Calculated properties

SrMoNO2 (P4/mmm) was studied in optB88-vdW, where its density of states within about 0.2 eV of the Fermi level equals 0.226 states/eV per atom.

VTe2 (P6_3mc, no. 186) (biaxially strained by +0.75% in the (0001) plane) was studied in BEEF-vdW, where its density of states within about 0.2 eV of the Fermi level equals 0.839 states/eV per atom, its spin polarisation near the Fermi level equals 76.82 % and its largest spin moment on one atom equals 1.369 μB.

CoCr4Ta5 (P4/mmm, no. 123) was studied in DFT-PBEsol, where its density of states within about 0.2 eV of the Fermi level equals 0.780 states/eV per atom.

Within DFT-PBEsol, RhCoMnHf (F-43m, no. 216) (under uniaxial strain of +0.5% in the [001] direction) is found to have a density of states within about 0.2 eV of the Fermi level of 0.531 states/eV per atom, a mean Fermi velocity of 3.116 10⁵ m/s, a spin polarisation near the Fermi level of 8.52 %, a largest spin moment on one atom of 3.428 μB, an energy relative to the unstrained cell of 0.061 meV/atom and a uniaxial stress, positive in tension of 0.312 GPa.

Within DFT (r2SCAN), CuAu I is found to have a density of states within about 0.2 eV of the Fermi level of 0.284 states/eV per atom and a mean Fermi velocity of 9.890 10⁵ m/s.

Within rSCAN, EuGe2-type BaSi2 (under uniaxial strain of -1.6% in the [11-20] direction) is found to have a density of states within about 0.2 eV of the Fermi level of 0.283 states/eV per atom and a mean Fermi velocity of 5.835 10⁵ m/s.

AsS (F-43m, no. 216) was studied in HSE06+D3(BJ), where its density of states within about 0.2 eV of the Fermi level equals 0.521 states/eV per atom and its mean Fermi velocity equals 8.364 10⁵ m/s.

NiRu3Zr2 (R-3m, no. 166) was studied in DFT-PBEsol, where its density of states within about 0.2 eV of the Fermi level equals 1.099 states/eV per atom.